Relaxed structures from a DFT study of these cases, among others:
- the reaction HF(g) → HF(surface, split or whole) on initially bare amorphous InGaZnO4, after adsorbing 0.9 HF per nm²
- the reaction HF(g) → HF(surface, split or whole) on initially bare amorphous InGaZnO4, after adsorbing 1.7 HF per nm²
- the removal of one surface atom as ZnF2(g) on initially bare amorphous InGaZnO4, after adsorbing 1.7 HF per nm²
- the removal of one surface atom as H2O(g) on initially bare amorphous InGaZnO4, after adsorbing 1.7 HF per nm²
- the reaction HF(g) → HF(surface, split or whole) on initially bare amorphous InGaZnO4, after adsorbing 3.4 HF per nm²
- the removal of one surface atom as InF3(g) on initially bare amorphous InGaZnO4, after adsorbing 3.4 HF per nm²
- the removal of one surface atom as GaF3(g) on initially bare amorphous InGaZnO4, after adsorbing 3.4 HF per nm²
- the removal of one surface atom as ZnF2(g) on initially bare amorphous InGaZnO4, after adsorbing 3.4 HF per nm²

They can include metastable forms and reference structures, such as a clean host or a free molecule. Learned potentials proposed many of the starting structures, and made any amorphous part.

The surface at one coverage (FGa12H7In12O51Zn12), relaxed in r2SCAN+rVV10 with the first 49 atoms held:
95
Lattice="10.829 0 0 0.3179 10.7511 0 0 0 31" pbc="T T F"
H 6.159 1.301 2.038
H 9.985 6.903 2
O 6.706 1.677 2.732
H 1.831 8.44 2.737
O 10.09 6.826 2.95
O 8.868 9.608 3.05
H 6.772 5.285 3.134
O 2.513 8.651 3.381
H 3.297 10.146 3.561
Zn 3.717 7.121 3.902
Zn 6.086 3.032 4.03
O 6.423 4.947 3.963
O 2.601 5.678 4.016
In 7.698 0.346 4.124
Zn 0.766 6.134 4.088
Ga 9.493 8.29 4.071
O 3.888 10.652 4.162
O 5.386 7.717 4.442
O 4.489 2.702 5.114
O 0.259 7.92 5.051
O 1.716 3.176 5.243
Zn 1.709 9.127 5.236
Ga 4.83 9.322 5.173
O 7.258 2.042 5.269
In 2.622 1.39 5.402
H 9.552 5.044 5.396
O 10.501 5.272 5.447
O 6.345 10.305 5.376
O 8.415 7.617 5.45
In 3.377 4.463 5.578
In 6.727 6.307 5.645
O 9.246 10.389 5.787
O 0.994 0.127 5.881
O 3.435 8.629 6.243
In 5.629 1.426 6.6
O 8.09 4.944 6.619
O 4.987 5.459 6.582
Ga 10.218 0.599 6.681
O 9.913 2.411 6.734
Zn 8.079 2.971 6.749
In 10.23 7.105 6.838
In 7.68 9.351 6.783
In 0.573 3.853 6.89
O 3.678 0.929 7.12
O 2.184 5.177 7.183
Zn 4.381 7.154 7.381
O 6.287 7.765 7.385
O 6.467 2.804 7.964
Zn 2.419 8.977 7.968
O 0.58 8.559 7.811
O 6.529 0.061 8.015
O 10.415 5.481 8.157
O 8.829 8.28 8.198
Zn 5.647 4.557 8.286
O 1.477 2.425 8.425
Ga 8.675 4.997 8.413
O 9.94 0.303 8.553
Ga 2.905 1.254 8.77
O 3.285 7.376 8.901
Ga 7.123 7.508 9.131
Ga 10.243 9.229 9.069
In 2.25 5.537 9.231
O 7.13 5.648 9.163
O 8.982 3.402 9.304
O 2.844 10.274 9.296
In 10.626 2.06 9.622
O 4.179 4.64 9.588
In 6.322 1.175 9.679
O 4.277 1.735 9.934
F 0.858 6.932 10.087
O 5.815 8.393 10.269
Zn 3.914 8.445 10.409
O 8.368 7.795 10.579
O 1.135 4.404 10.726
Ga 4.66 3.378 10.825
O 6.475 2.914 10.935
O 10.666 9.578 10.868
Ga 8.206 3.414 11.008
Zn 1.884 10.328 11.013
O 1.184 1.387 11.118
O 7.492 10.652 11.197
Zn 9.053 0.163 11.385
O 9.356 2.029 11.483
Ga 7.081 8.891 11.533
O 8.842 4.969 11.791
Zn 0.879 7.978 11.754
O 2.597 8.747 11.763
Ga 10.724 5.064 11.913
In 1.985 2.959 12.072
Ga 8.659 6.856 12.16
O 3.85 3.452 12.428
O 10.504 6.764 12.582
O 7.492 7.935 13.037
H 10.45 3.026 13.096
O 0.319 3.699 13.199

The surface at one coverage (F2Ga12H8In12O51Zn12), relaxed in r2SCAN+rVV10 with the first 49 atoms held:
97
Lattice="10.829 0 0 0.3179 10.7511 0 0 0 31" pbc="T T F"
H 6.159 1.301 2.038
H 9.985 6.903 2
O 6.706 1.677 2.732
H 1.831 8.44 2.737
O 10.09 6.826 2.95
O 8.868 9.608 3.05
H 6.772 5.285 3.134
O 2.513 8.651 3.381
H 3.297 10.146 3.561
Zn 3.717 7.121 3.902
Zn 6.086 3.032 4.03
O 6.423 4.947 3.963
O 2.601 5.678 4.016
In 7.698 0.346 4.124
Zn 0.766 6.134 4.088
Ga 9.493 8.29 4.071
O 3.888 10.652 4.162
O 5.386 7.717 4.442
O 4.489 2.702 5.114
O 0.259 7.92 5.051
O 1.716 3.176 5.243
Zn 1.709 9.127 5.236
Ga 4.83 9.322 5.173
O 7.258 2.042 5.269
In 2.622 1.39 5.402
H 9.552 5.044 5.396
O 10.501 5.272 5.447
O 6.345 10.305 5.376
O 8.415 7.617 5.45
In 3.377 4.463 5.578
In 6.727 6.307 5.645
O 9.246 10.389 5.787
O 0.994 0.127 5.881
O 3.435 8.629 6.243
In 5.629 1.426 6.6
O 8.09 4.944 6.619
O 4.987 5.459 6.582
Ga 10.218 0.599 6.681
O 9.913 2.411 6.734
Zn 8.079 2.971 6.749
In 10.23 7.105 6.838
In 7.68 9.351 6.783
In 0.573 3.853 6.89
O 3.678 0.929 7.12
O 2.184 5.177 7.183
Zn 4.381 7.154 7.381
O 6.287 7.765 7.385
O 6.467 2.804 7.964
Zn 2.419 8.977 7.968
O 0.564 8.51 7.873
O 6.565 0.09 7.975
O 10.413 5.521 8.179
Zn 5.696 4.584 8.287
O 1.509 2.389 8.36
Ga 8.672 5.018 8.421
O 8.76 8.31 8.376
O 9.987 0.336 8.55
Ga 2.929 1.244 8.777
O 3.225 7.334 8.886
Ga 10.24 9.299 9.062
O 8.959 3.369 9.204
In 2.316 5.429 9.219
O 7.153 5.717 9.179
Ga 7.079 7.576 9.205
O 2.83 10.268 9.298
In 6.363 1.257 9.613
In 10.701 2.137 9.633
O 4.242 4.648 9.597
O 4.3 1.754 9.931
O 5.708 8.543 10.107
F 0.935 6.649 10.397
Zn 3.835 8.429 10.393
O 1.076 4.159 10.538
Ga 4.708 3.384 10.844
O 6.523 2.974 10.921
O 10.641 9.555 10.867
Ga 8.279 3.387 10.958
O 8.016 7.837 10.997
Zn 1.917 10.341 11.046
O 7.51 10.726 11.042
O 1.235 1.38 11.144
Zn 9.041 0.167 11.332
O 9.411 2.004 11.388
O 9.017 4.965 11.547
Ga 6.747 9.13 11.539
Ga 10.881 5.228 11.674
O 2.55 8.733 11.769
Zn 0.8 8.074 11.861
In 2.015 2.958 12.078
Ga 8.623 6.67 12.235
O 3.868 3.521 12.421
O 10.452 6.814 12.613
O 0.658 4.16 13.163
O 6.109 9.131 13.196
F 7.569 6.645 13.644
H 6.274 8.278 13.618
H 0.853 4.615 13.988

The surface at one coverage (F2Ga12H8In12O51Zn12), relaxed in r2SCAN+rVV10 with the first 49 atoms held:
97
Lattice="10.829 0 0 0.3179 10.7511 0 0 0 31" pbc="T T F"
H 6.159 1.301 2.038
H 9.985 6.903 2
O 6.706 1.677 2.732
H 1.831 8.44 2.737
O 10.09 6.826 2.95
O 8.868 9.608 3.05
H 6.772 5.285 3.134
O 2.513 8.651 3.381
H 3.297 10.146 3.561
Zn 3.717 7.121 3.902
Zn 6.086 3.032 4.03
O 6.423 4.947 3.963
O 2.601 5.678 4.016
In 7.698 0.346 4.124
Zn 0.766 6.134 4.088
Ga 9.493 8.29 4.071
O 3.888 10.652 4.162
O 5.386 7.717 4.442
O 4.489 2.702 5.114
O 0.259 7.92 5.051
O 1.716 3.176 5.243
Zn 1.709 9.127 5.236
Ga 4.83 9.322 5.173
O 7.258 2.042 5.269
In 2.622 1.39 5.402
H 9.552 5.044 5.396
O 10.501 5.272 5.447
O 6.345 10.305 5.376
O 8.415 7.617 5.45
In 3.377 4.463 5.578
In 6.727 6.307 5.645
O 9.246 10.389 5.787
O 0.994 0.127 5.881
O 3.435 8.629 6.243
In 5.629 1.426 6.6
O 8.09 4.944 6.619
O 4.987 5.459 6.582
Ga 10.218 0.599 6.681
O 9.913 2.411 6.734
Zn 8.079 2.971 6.749
In 10.23 7.105 6.838
In 7.68 9.351 6.783
In 0.573 3.853 6.89
O 3.678 0.929 7.12
O 2.184 5.177 7.183
Zn 4.381 7.154 7.381
O 6.287 7.765 7.385
O 6.467 2.804 7.964
Zn 2.419 8.977 7.968
O 0.568 8.493 7.873
O 6.564 0.083 7.979
O 10.427 5.533 8.209
Zn 5.732 4.579 8.272
O 8.754 8.286 8.345
O 1.494 2.481 8.445
Ga 8.694 4.992 8.438
O 9.926 0.317 8.489
Ga 2.929 1.276 8.797
O 3.218 7.34 8.915
Ga 10.206 9.288 9.039
In 2.428 5.419 9.2
O 7.171 5.698 9.174
Ga 7.074 7.551 9.198
O 8.997 3.353 9.259
O 2.836 10.284 9.267
In 6.428 1.231 9.63
In 10.624 1.971 9.62
O 4.314 4.627 9.598
O 4.349 1.74 9.909
O 5.679 8.537 10.107
Zn 3.797 8.439 10.47
O 10.702 9.634 10.735
Ga 4.754 3.35 10.849
O 1.323 4.686 10.793
O 6.558 2.927 10.935
O 1.339 1.448 11.011
Ga 8.305 3.345 11.017
O 8.026 7.825 10.955
Zn 1.84 10.335 10.962
O 7.625 10.738 11.086
Ga 6.805 9.159 11.443
O 9.462 1.987 11.481
O 8.969 4.93 11.635
O 2.413 8.705 11.742
Zn 9.138 0.088 11.785
Ga 10.797 5.156 11.927
In 2.047 3.015 12.047
Zn 0.565 8.438 12.239
Ga 8.536 6.673 12.286
O 3.913 3.469 12.423
O 10.432 6.833 12.493
H 10.504 3.068 13.035
O 0.379 3.738 13.134
F 6.109 8.99 13.053
F 10.269 9.814 13.224
O 7.512 6.547 13.717
H 6.913 7.301 13.805

The surface at one coverage (F4Ga12H10In12O51Zn12), relaxed in r2SCAN+rVV10 with the first 49 atoms held:
101
Lattice="10.829 0 0 0.3179 10.7511 0 0 0 31" pbc="T T F"
H 6.159 1.301 2.038
H 9.985 6.903 2
O 6.706 1.677 2.732
H 1.831 8.44 2.737
O 10.09 6.826 2.95
O 8.868 9.608 3.05
H 6.772 5.285 3.134
O 2.513 8.651 3.381
H 3.297 10.146 3.561
Zn 3.717 7.121 3.902
Zn 6.086 3.032 4.03
O 6.423 4.947 3.963
O 2.601 5.678 4.016
In 7.698 0.346 4.124
Zn 0.766 6.134 4.088
Ga 9.493 8.29 4.071
O 3.888 10.652 4.162
O 5.386 7.717 4.442
O 4.489 2.702 5.114
O 0.259 7.92 5.051
O 1.716 3.176 5.243
Zn 1.709 9.127 5.236
Ga 4.83 9.322 5.173
O 7.258 2.042 5.269
In 2.622 1.39 5.402
H 9.552 5.044 5.396
O 10.501 5.272 5.447
O 6.345 10.305 5.376
O 8.415 7.617 5.45
In 3.377 4.463 5.578
In 6.727 6.307 5.645
O 9.246 10.389 5.787
O 0.994 0.127 5.881
O 3.435 8.629 6.243
In 5.629 1.426 6.6
O 8.09 4.944 6.619
O 4.987 5.459 6.582
Ga 10.218 0.599 6.681
O 9.913 2.411 6.734
Zn 8.079 2.971 6.749
In 10.23 7.105 6.838
In 7.68 9.351 6.783
In 0.573 3.853 6.89
O 3.678 0.929 7.12
O 2.184 5.177 7.183
Zn 4.381 7.154 7.381
O 6.287 7.765 7.385
O 6.467 2.804 7.964
Zn 2.419 8.977 7.968
O 0.577 8.491 7.885
O 6.593 0.086 7.96
O 1.531 2.367 8.146
O 10.406 5.527 8.207
Zn 5.685 4.583 8.285
Ga 8.682 4.976 8.435
O 8.788 8.32 8.403
O 9.967 0.333 8.514
Ga 2.894 1.203 8.856
O 3.286 7.321 8.931
Ga 7.149 7.553 9.121
Ga 10.284 9.33 9.073
O 8.923 3.285 9.177
O 7.183 5.714 9.202
In 2.3 5.455 9.267
O 3.02 10.127 9.312
In 10.737 2.135 9.445
In 6.503 1.243 9.597
O 4.26 4.628 9.648
O 4.423 1.678 9.884
O 5.987 8.56 10.133
Zn 4.078 8.607 10.206
O 1.618 1.364 10.502
O 1.071 4.166 10.549
F 1.061 6.711 10.706
Ga 4.747 3.274 10.755
O 10.845 9.659 10.813
O 7.461 0.043 11.022
O 6.593 2.928 10.994
Ga 8.384 3.322 10.976
Zn 1.932 10.303 11.136
O 8.346 7.849 11.2
O 9.74 2.112 11.426
O 9.096 4.911 11.477
Ga 7.085 9.181 11.498
Ga 10.968 5.347 11.717
Zn 9.252 0.326 11.76
O 3.077 8.929 11.843
In 1.584 2.643 12.093
Zn 10.332 8.347 12.075
O 3.678 3.218 12.293
Ga 8.407 6.391 12.364
H 3.609 9.146 12.617
H 3.847 3.908 12.943
O 10.226 6.674 12.864
F 6.158 9 13.002
F 1.323 0.88 13.086
O 0.917 4.313 13.164
F 9.514 9.791 13.171
O 6.955 6.067 13.336
H 6.505 6.9 13.533
H 0.46 4.331 14.01

The surface at one coverage (F4Ga12H10In12O51Zn12), relaxed in r2SCAN+rVV10 with the first 49 atoms held:
101
Lattice="10.829 0 0 0.3179 10.7511 0 0 0 31" pbc="T T F"
H 6.159 1.301 2.038
H 9.985 6.903 2
O 6.706 1.677 2.732
H 1.831 8.44 2.737
O 10.09 6.826 2.95
O 8.868 9.608 3.05
H 6.772 5.285 3.134
O 2.513 8.651 3.381
H 3.297 10.146 3.561
Zn 3.717 7.121 3.902
Zn 6.086 3.032 4.03
O 6.423 4.947 3.963
O 2.601 5.678 4.016
In 7.698 0.346 4.124
Zn 0.766 6.134 4.088
Ga 9.493 8.29 4.071
O 3.888 10.652 4.162
O 5.386 7.717 4.442
O 4.489 2.702 5.114
O 0.259 7.92 5.051
O 1.716 3.176 5.243
Zn 1.709 9.127 5.236
Ga 4.83 9.322 5.173
O 7.258 2.042 5.269
In 2.622 1.39 5.402
H 9.552 5.044 5.396
O 10.501 5.272 5.447
O 6.345 10.305 5.376
O 8.415 7.617 5.45
In 3.377 4.463 5.578
In 6.727 6.307 5.645
O 9.246 10.389 5.787
O 0.994 0.127 5.881
O 3.435 8.629 6.243
In 5.629 1.426 6.6
O 8.09 4.944 6.619
O 4.987 5.459 6.582
Ga 10.218 0.599 6.681
O 9.913 2.411 6.734
Zn 8.079 2.971 6.749
In 10.23 7.105 6.838
In 7.68 9.351 6.783
In 0.573 3.853 6.89
O 3.678 0.929 7.12
O 2.184 5.177 7.183
Zn 4.381 7.154 7.381
O 6.287 7.765 7.385
O 6.467 2.804 7.964
Zn 2.419 8.977 7.968
O 0.568 8.517 7.807
O 6.621 0.121 8.002
O 1.441 2.196 8.119
Zn 5.82 4.627 8.203
O 10.405 5.435 8.203
O 8.783 8.274 8.444
O 9.866 0.287 8.522
Ga 2.863 1.186 8.74
Ga 8.811 4.879 8.903
O 3.356 7.426 8.937
Ga 7.115 7.526 9.044
Ga 10.299 9.278 9.105
In 2.414 5.451 9.234
O 7.184 5.709 9.227
O 8.813 3.001 9.314
O 2.821 10.239 9.347
In 7.329 1.436 9.411
In 10.686 2.151 9.409
O 4.341 4.642 9.504
O 6.107 8.588 10.138
Zn 4.163 8.647 10.249
O 3.508 1.948 10.287
O 1.076 3.907 10.348
Ga 4.695 3.3 10.666
H 1.138 7.375 10.682
O 0.293 8.992 10.7
O 7.973 0.041 10.847
O 1.395 6.431 10.785
O 6.441 2.795 10.889
O 9.188 5.021 10.884
O 0.386 1.139 11.142
Zn 1.835 10.229 11.164
Ga 7.161 9.436 11.418
Ga 0.179 5.204 11.537
Ga 7.811 3.745 11.692
In 1.95 2.534 11.79
O 8.304 8.059 11.796
O 3.194 9.018 11.842
Zn 9.459 0.657 11.955
F 3.729 3.721 12.212
Ga 8.454 6.306 12.262
Zn 10.257 8.349 12.295
O 8.939 2.487 12.476
H 3.754 9.47 12.489
F 5.968 9.999 12.589
O 7.232 5.102 12.729
F 2.4 0.879 12.838
H 9.72 2.938 12.847
O 10.246 6.48 12.777
O 0.612 3.874 12.902
F 10.187 10.037 13.231
H 0.776 4.237 13.779

The surface at one coverage (F7Ga12H13In12O51Zn12), relaxed in r2SCAN+rVV10 with the first 49 atoms held:
107
Lattice="10.829 0 0 0.3179 10.7511 0 0 0 31" pbc="T T F"
H 6.159 1.301 2.038
H 9.985 6.903 2
O 6.706 1.677 2.732
H 1.831 8.44 2.737
O 10.09 6.826 2.95
O 8.868 9.608 3.05
H 6.772 5.285 3.134
O 2.513 8.651 3.381
H 3.297 10.146 3.561
Zn 3.717 7.121 3.902
Zn 6.086 3.032 4.03
O 6.423 4.947 3.963
O 2.601 5.678 4.016
In 7.698 0.346 4.124
Zn 0.766 6.134 4.088
Ga 9.493 8.29 4.071
O 3.888 10.652 4.162
O 5.386 7.717 4.442
O 4.489 2.702 5.114
O 0.259 7.92 5.051
O 1.716 3.176 5.243
Zn 1.709 9.127 5.236
Ga 4.83 9.322 5.173
O 7.258 2.042 5.269
In 2.622 1.39 5.402
H 9.552 5.044 5.396
O 10.501 5.272 5.447
O 6.345 10.305 5.376
O 8.415 7.617 5.45
In 3.377 4.463 5.578
In 6.727 6.307 5.645
O 9.246 10.389 5.787
O 0.994 0.127 5.881
O 3.435 8.629 6.243
In 5.629 1.426 6.6
O 8.09 4.944 6.619
O 4.987 5.459 6.582
Ga 10.218 0.599 6.681
O 9.913 2.411 6.734
Zn 8.079 2.971 6.749
In 10.23 7.105 6.838
In 7.68 9.351 6.783
In 0.573 3.853 6.89
O 3.678 0.929 7.12
O 2.184 5.177 7.183
Zn 4.381 7.154 7.381
O 6.287 7.765 7.385
O 6.467 2.804 7.964
Zn 2.419 8.977 7.968
O 0.592 8.467 7.827
O 6.561 0.079 8.04
O 10.457 5.484 8.192
O 1.357 2.259 8.342
Zn 5.708 4.592 8.286
O 8.786 8.232 8.316
O 9.887 0.204 8.423
Ga 8.709 5.028 8.461
Ga 2.876 1.244 8.749
O 3.227 7.409 8.858
Ga 10.251 9.222 9.042
In 2.286 5.556 9.23
O 7.179 5.721 9.226
Ga 7.113 7.606 9.205
In 10.337 1.997 9.374
O 8.822 3.417 9.403
O 2.768 10.29 9.361
O 4.206 4.737 9.555
In 6.518 1.287 9.697
O 4.259 1.779 9.848
O 5.701 8.301 10.196
Zn 3.867 8.675 10.229
F 1.269 3.971 10.432
F 8.505 1.068 10.561
Ga 4.571 3.375 10.692
O 10.895 9.323 10.699
O 6.381 3.068 10.891
O 1.432 6.473 10.968
O 8.091 8.134 10.96
Ga 7.975 3.966 11.07
O 9.229 5.39 11.128
Zn 1.688 10.386 11.076
O 0.303 1.397 11.168
H 1.795 7.357 11.281
O 6.162 0.056 11.471
O 2.595 8.708 11.699
Ga 6.478 8.951 11.769
H 5.333 0.352 11.875
Ga 10.856 5.802 11.931
Zn 9.817 8.848 12.135
F 2.63 0.865 12.223
In 1.572 2.656 12.242
Ga 8.247 6.69 12.185
O 3.524 3.556 12.251
F 7.018 5.267 12.309
Zn 9.624 1.227 12.431
H 3.206 8.816 12.449
F 8.796 3.017 12.458
H 3.458 4.481 12.522
F 4.926 9.065 12.782
O 9.947 7.085 12.935
O 0.756 4.494 13.05
O 9.287 10.367 13.172
O 7.16 7.864 13.255
F 0.249 1.96 13.742
H 0.132 4.182 13.721
H 6.444 7.567 13.825
H 9.314 10.27 14.127

The surface at one coverage (F7Ga12H13In12O51Zn12), relaxed in r2SCAN+rVV10 with the first 49 atoms held:
107
Lattice="10.829 0 0 0.3179 10.7511 0 0 0 31" pbc="T T F"
H 6.159 1.301 2.038
H 9.985 6.903 2
O 6.706 1.677 2.732
H 1.831 8.44 2.737
O 10.09 6.826 2.95
O 8.868 9.608 3.05
H 6.772 5.285 3.134
O 2.513 8.651 3.381
H 3.297 10.146 3.561
Zn 3.717 7.121 3.902
Zn 6.086 3.032 4.03
O 6.423 4.947 3.963
O 2.601 5.678 4.016
In 7.698 0.346 4.124
Zn 0.766 6.134 4.088
Ga 9.493 8.29 4.071
O 3.888 10.652 4.162
O 5.386 7.717 4.442
O 4.489 2.702 5.114
O 0.259 7.92 5.051
O 1.716 3.176 5.243
Zn 1.709 9.127 5.236
Ga 4.83 9.322 5.173
O 7.258 2.042 5.269
In 2.622 1.39 5.402
H 9.552 5.044 5.396
O 10.501 5.272 5.447
O 6.345 10.305 5.376
O 8.415 7.617 5.45
In 3.377 4.463 5.578
In 6.727 6.307 5.645
O 9.246 10.389 5.787
O 0.994 0.127 5.881
O 3.435 8.629 6.243
In 5.629 1.426 6.6
O 8.09 4.944 6.619
O 4.987 5.459 6.582
Ga 10.218 0.599 6.681
O 9.913 2.411 6.734
Zn 8.079 2.971 6.749
In 10.23 7.105 6.838
In 7.68 9.351 6.783
In 0.573 3.853 6.89
O 3.678 0.929 7.12
O 2.184 5.177 7.183
Zn 4.381 7.154 7.381
O 6.287 7.765 7.385
O 6.467 2.804 7.964
Zn 2.419 8.977 7.968
O 0.565 8.512 7.826
O 6.67 0.136 7.963
O 1.395 2.178 8.119
Zn 5.822 4.623 8.193
O 10.428 5.435 8.178
O 9.909 0.284 8.512
O 8.778 8.265 8.473
Ga 2.848 1.212 8.73
Ga 8.851 4.925 8.91
O 3.363 7.471 8.924
Ga 7.116 7.49 9.048
Ga 10.293 9.291 9.117
In 2.402 5.493 9.223
O 7.19 5.674 9.212
In 10.615 2.155 9.394
O 2.841 10.255 9.373
In 7.122 1.408 9.519
O 8.738 3.048 9.47
O 4.349 4.731 9.51
Zn 4.222 8.815 10.095
O 3.429 2.092 10.227
O 6.116 8.43 10.241
O 1.057 3.97 10.316
F 5.501 0.263 10.574
Ga 4.683 3.359 10.638
O 1.341 6.503 10.698
H 1.109 7.46 10.657
O 0.266 9.017 10.732
O 8.078 0.06 10.863
O 6.432 2.935 10.919
O 9.233 5.163 10.872
O 0.352 1.21 11.156
Zn 1.8 10.27 11.171
Ga 7.024 9.65 11.339
Ga 7.973 3.881 11.394
Ga 0.16 5.291 11.504
In 1.921 2.598 11.735
F 3.258 9.052 11.748
Zn 9.439 0.795 12.029
O 8.105 8.263 12.104
F 3.761 3.733 12.242
Zn 10.058 8.418 12.26
O 6.976 5.187 12.441
O 8.88 2.657 12.503
F 2.481 0.832 12.624
H 4.961 10.223 12.66
O 10.657 6.657 12.848
H 9.665 3.087 12.888
O 0.627 3.937 12.888
H 6.164 4.867 12.855
O 5.831 9.854 12.897
Ga 7.425 6.895 13.071
F 10.211 10.126 13.232
H 5.673 8.97 13.329
H 10.058 6.408 13.575
H 0.897 4.325 13.728
F 5.833 7.441 13.707
F 8.531 6.493 14.409

The surface at one coverage (F9Ga12H15In12O51Zn12), relaxed in r2SCAN+rVV10 with the first 49 atoms held:
111
Lattice="10.829 0 0 0.3179 10.7511 0 0 0 31" pbc="T T F"
H 6.159 1.301 2.038
H 9.985 6.903 2
O 6.706 1.677 2.732
H 1.831 8.44 2.737
O 10.09 6.826 2.95
O 8.868 9.608 3.05
H 6.772 5.285 3.134
O 2.513 8.651 3.381
H 3.297 10.146 3.561
Zn 3.717 7.121 3.902
Zn 6.086 3.032 4.03
O 6.423 4.947 3.963
O 2.601 5.678 4.016
In 7.698 0.346 4.124
Zn 0.766 6.134 4.088
Ga 9.493 8.29 4.071
O 3.888 10.652 4.162
O 5.386 7.717 4.442
O 4.489 2.702 5.114
O 0.259 7.92 5.051
O 1.716 3.176 5.243
Zn 1.709 9.127 5.236
Ga 4.83 9.322 5.173
O 7.258 2.042 5.269
In 2.622 1.39 5.402
H 9.552 5.044 5.396
O 10.501 5.272 5.447
O 6.345 10.305 5.376
O 8.415 7.617 5.45
In 3.377 4.463 5.578
In 6.727 6.307 5.645
O 9.246 10.389 5.787
O 0.994 0.127 5.881
O 3.435 8.629 6.243
In 5.629 1.426 6.6
O 8.09 4.944 6.619
O 4.987 5.459 6.582
Ga 10.218 0.599 6.681
O 9.913 2.411 6.734
Zn 8.079 2.971 6.749
In 10.23 7.105 6.838
In 7.68 9.351 6.783
In 0.573 3.853 6.89
O 3.678 0.929 7.12
O 2.184 5.177 7.183
Zn 4.381 7.154 7.381
O 6.287 7.765 7.385
O 6.467 2.804 7.964
Zn 2.419 8.977 7.968
O 0.621 8.348 7.939
O 6.495 0.05 8.057
O 10.436 5.454 8.178
Zn 5.682 4.575 8.275
O 8.8 8.255 8.309
O 1.349 2.408 8.437
O 10.019 0.21 8.458
Ga 8.691 5.002 8.538
Ga 2.82 1.293 8.705
O 3.289 7.441 8.933
Ga 10.266 9.221 9.058
H 5.577 9.459 9.144
In 2.202 5.654 9.165
O 7.09 5.737 9.165
Ga 7.112 7.614 9.17
O 2.619 10.377 9.237
O 8.719 3.32 9.38
In 10.355 2.031 9.527
O 4.14 4.71 9.54
In 6.519 1.384 9.663
O 4.248 1.775 9.763
O 5.65 8.714 9.767
F 8.45 0.861 10.465
Ga 4.457 3.308 10.7
F 0.642 3.698 10.662
H 4.613 5.703 10.669
Zn 4.031 8.091 10.691
O 10.762 9.291 10.8
O 6.297 3.158 10.893
O 9.161 5.408 10.876
O 1.381 6.198 10.931
O 7.845 8.063 10.883
Zn 1.809 10.408 10.947
Ga 7.931 3.973 11.118
O 5.966 0.16 11.349
O 0.244 1.167 11.307
H 5.003 0.208 11.442
O 4.637 6.313 11.471
Ga 10.832 5.252 11.719
Zn 0.753 7.859 11.83
H 5.5 6.214 11.911
O 2.542 8.753 11.853
Zn 9.916 10.749 11.927
Ga 6.897 9.247 11.993
F 2.781 0.805 12.082
O 3.284 3.528 12.133
Ga 8.511 6.809 12.09
F 8.948 3.027 12.275
H 3.178 4.467 12.348
F 7.159 5.413 12.335
In 1.468 2.397 12.485
F 5.193 8.787 12.481
O 10.239 6.81 12.75
H 2.973 9.006 12.682
F 8.309 10.17 12.832
O 0.675 4.239 13.168
F 7.507 7.829 13.334
O 10.963 10.145 13.626
H 10.913 4.162 13.925
H 0.283 0.198 14.018
F 0.957 1.536 14.255
H 10.357 9.794 14.289
